Simulation summary

Crystal, Symmetry, lab value, Functional, Result
Ca₆Ag₆As₅P, P6̄, -, GGA-PBEsol, density 5.855 g/cm³; mean distance to the nearest neighbour 2.773 Å; lattice constant a 7.073 Å; lattice constant c 8.465 Å; mean distance from P to its 9 nearest neighbours 2.865 Å; mean distance from As to its 9 nearest neighbours 2.875 Å
HfZrTiGeO₈, I4̄, -, GGA-PBE, density 6.638 g/cm³; mean distance to the nearest neighbour 1.887 Å; lattice constant a 4.953 Å; lattice constant c 10.57 Å; mean distance from Ge to its 4 nearest neighbours 1.802 Å; mean distance from Ti to its 4 nearest neighbours 1.866 Å
Bi4Se5S, Pm, -, PBE+D3(BJ), density 7.541 g/cm³; mean distance to the nearest neighbour 2.861 Å; lattice constant a 7.140 Å; lattice constant b 4.122 Å; lattice constant c 9.739 Å; β of the conventional cell 104.1 °
Al₄Sb₂AsBi, I4̄2m, -, GGA-PBE, density 4.533 g/cm³; mean distance to the nearest neighbour 2.598 Å; lattice constant a 6.151 Å; lattice constant c 24.61 Å; mean distance from Sb to its 4 nearest neighbours 2.697 Å; mean distance from As to its 4 nearest neighbours 2.532 Å
Cu6BrF2I3, P31m, -, GGA-PBEsol, density 5.804 g/cm³; mean distance to the nearest neighbour 2.265 Å; lattice constant a 6.889 Å; lattice constant c 6.125 Å; mean distance from Br to its 4 nearest neighbours 2.452 Å; mean distance from F to its 4 nearest neighbours 2.207 Å
ordered Al₀.₂₅In₁.₇₅O₃, P1, -, GGA-PBEsol, density 7.189 g/cm³; mean distance to the nearest neighbour 2.068 Å; lattice constant a 5.417 Å; lattice constant b 5.520 Å; lattice constant c 7.902 Å; mean distance from In to its 6 nearest neighbours 2.199 Å
Li₃AgBe₄P₄, I4mm, -, GGA-PBE, density 2.953 g/cm³; mean distance to the nearest neighbour 2.353 Å; lattice constant a 5.136 Å; lattice constant c 12.30 Å; mean distance from Li to its 9 nearest neighbours 2.767 Å; mean distance from Ag to its 9 nearest neighbours 2.846 Å
TaNbO5, P1, -, r²SCAN, density 6.536 g/cm³; mean distance to the nearest neighbour 1.923 Å; lattice constant a 7.021 Å; lattice constant b 7.149 Å; lattice constant c 7.232 Å; mean distance from Ta to its 5 nearest neighbours 1.971 Å
Li2CO3, C2/m, Li2CO3 (C2/c): density = 2.11 g/cm³ (273 K), GGA-PBEsol, density 2.305 g/cm³; mean distance to the nearest neighbour 1.545 Å; lattice constant a 8.467 Å; lattice constant b 4.872 Å; lattice constant c 5.306 Å; β of the conventional cell 103.5 °
ordered CdTe₀.₇₅S₀.₂₅, P4̄3m, -, LDA, density 5.854 g/cm³; mean distance to the nearest neighbour 2.631 Å; lattice constant a 6.259 Å; mean distance from S to its 4 nearest neighbours 2.548 Å; mean distance from Te to its 4 nearest neighbours 2.769 Å
In₂GaAl₃SbAs₅, Cm, -, r²SCAN, density 4.735 g/cm³; mean distance to the nearest neighbour 2.501 Å; lattice constant a 13.82 Å; lattice constant b 4.170 Å; lattice constant c 11.80 Å; β of the conventional cell 115.4 °
NaLiCoAlO₄, Cm, -, GGA-PBEsol, density 4.261 g/cm³; mean distance to the nearest neighbour 1.966 Å; lattice constant a 10.14 Å; lattice constant b 2.845 Å; lattice constant c 4.918 Å; β of the conventional cell 98.98 °
Sn₂ZrGeSi₄O₁₆, Fmmm, -, GGA-PBEsol, density 5.400 g/cm³; mean distance to the nearest neighbour 1.857 Å; lattice constant a 5.840 Å; lattice constant b 12.63 Å; lattice constant c 12.83 Å; mean distance from Ge to its 6 nearest neighbours 1.893 Å
MnFePdNi₃Pt₂, Amm2, -, GGA-PBE, density 12.30 g/cm³; mean distance to the nearest neighbour 2.590 Å; lattice constant a 3.671 Å; lattice constant b 7.601 Å; lattice constant c 7.583 Å; mean distance from Ni to its 12 nearest neighbours 2.643 Å
ordered PbHf₀.₅Zr₀.₅O₃, Imm2, -, r²SCAN, density 8.968 g/cm³; mean distance to the nearest neighbour 2.099 Å; lattice constant a 5.860 Å; lattice constant b 8.250 Å; lattice constant c 5.976 Å; mean distance from Zr to its 6 nearest neighbours 2.110 Å
ordered LaMg₀.₅Zn₀.₅, P4/mmm, -, GGA-PBE, density 5.304 g/cm³; mean distance to the nearest neighbour 3.343 Å; mean distance from Zn to its 8 nearest neighbours 3.343 Å; mean distance from Mg to its 8 nearest neighbours 3.343 Å